{"formula": "D03 Fe3Ni", "xc": "PBEsol", "electronic DOS in a window of about ±0.4 eV centered on the Fermi energy [states/eV per atom]": 1.113, "spin polarisation near the Fermi level [%]": -47.19, "VRH shear modulus G [GPa]": 82.15, "Hill Young's modulus E_H [GPa]": 217.6, "largest single-site spin moment (m_max) [μ_B]": 2.633, "ν_H": 0.324}
{"formula": "Au2Bi", "sg": "Fd-3m", "case": "neutral Au vacancy, 24-atom cell", "xc": "PBE", "electronic DOS in a window of about ±0.4 eV centered on the Fermi energy [states/eV per atom]": 0.289}
{"formula": "ordered Hf0.6Zr0.4N", "sg": "R-3m, rhombohedral", "case": "neutral V_Zr, 30-atom cell", "xc": "PBE", "electronic DOS in a window of about ±0.4 eV centered on the Fermi energy [states/eV per atom]": 0.269}
{"formula": "ordered W0.6Mo0.4Ge0.8Si1.2", "sg": "I4mm, tetragonal", "case": "As_Ge (site 1 of 4), 12.5% As", "xc": "PBE", "electronic DOS in a window of about ±0.4 eV centered on the Fermi energy [states/eV per atom]": 0.225}
{"formula": "Ge7C", "sg": "P-43m, cubic", "xc": "PBEsol", "electronic DOS in a window of about ±0.4 eV centered on the Fermi energy [states/eV per atom]": 0.127, "mixing energy relative to C and Ge in the Fd-3m structure [meV/atom]": 306.9}
{"formula": "AuInO2", "sg": "R-3m, rhombohedral", "case": "N_O, 25% N", "xc": "TPSS", "electronic DOS in a window of about ±0.4 eV centered on the Fermi energy [states/eV per atom]": 0.457}
{"formula": "NbS2", "sg": "P63/mmc, hexagonal", "xc": "r2SCAN", "remark": "doubtful", "electronic DOS in a window of about ±0.4 eV centered on the Fermi energy [states/eV per atom]": 0.657}
{"formula": "AgAu", "sg": "P4/mmm, tetragonal", "xc": "LDA", "electronic DOS in a window of about ±0.4 eV centered on the Fermi energy [states/eV per atom]": 0.255, "VRH shear modulus G [GPa]": 37.78, "Hill Young's modulus E_H [GPa]": 105.4, "mixing energy relative to Ag and Au in the Fm-3m structure [meV/atom]": -64.15}